DFT results

| compound | space group | method | result |
|---|---|---|---|
| monoclinic H2 Mn1 Se2 | C2/m, No. 12 | r2SCAN+rVV10 | nearest neighbours (H–H) 0.75 Å; nearest neighbours (Mn–Se) 2.47 Å |
| orthorhombic C1 Ge1 Hf3 | Cmcm, No. 63 | DFT (r2SCAN) | mean Bader basin volume (Hf) 15.0 Å³; mean Bader basin volume (Ge) 24.1 Å³; mean Bader basin volume (C) 14.2 Å³ |
| C20H32O6 | C2 | r2SCAN + SOC | valence spin splitting 0.00 meV; conduction spin splitting 0.00 meV |
| monoclinic Mo2 Nb1 Ta2 | C2/m, No. 12 | DFT (r2SCAN) | nearest neighbours (Nb–Mo) 2.73 Å; nearest neighbours (Ta–Mo) 2.75 Å |